First-principles data

PBEsol run on RhCu4Al5 (space group P4/mmm) finished: near-Fermi-level density of states (DOS, window half-width ≈ 0.2 eV) = 0.318 states/eV per atom
r²SCAN run on ZrInSi2 (space group P4/mmm), on the lattice of ZrInAl2 finished: mean nearest-neighbor separation = 2.967 Å, Si-site bond length averaged over the 12 nearest neighbours = 2.982 Å
r²SCAN run on BaSrLa4Zn2O10 (space group I422) finished: m_e* = 0.91 m0
PBEsol run on In3Sn2 (space group P-3m1) finished: bulk modulus = 44 GPa
HSE06 run on AlB3N3P (space group R3m) (remark: without LO-TO splitting) finished: maximum zone-center phonon frequency (no LO-TO splitting) = 1176 cm⁻¹
HSE06+BSE run on Li2TaNbO6 (space group Amm2), +1% biaxial strain in the (001) plane, other dimensions held finished: exciton binding energy (lowest direct state) = 1.656 eV, E_X (lowest bright state) = 3.794 eV, BSE refractive index at 589 nm = 1.952
HSE06+BSE run on SbPO4 (space group Cmcm) finished: exciton binding energy (lowest direct state) = 0.691 eV, E_X (lowest bright state) = 4.494 eV, BSE refractive index at 589 nm = 2.102
MACE-MPA-0 (machine-learned potential) run on YIrNiP2 (space group I-4m2) finished: lowest optical phonon frequency at Γ (imaginary shown as negative) = 66.53 cm⁻¹